Computed values

Crystal & Symmetry & Theory & Remark & H$_{4}$NF–H$_{4}$PF mixing energy (P$\bar{4}$3m endmembers as reference) [meV per atom] \\
\hline
H8PNF2 & F-43m & PBEsol & doubtful: the cell and its end members may not have kept one structure & 29.35 \\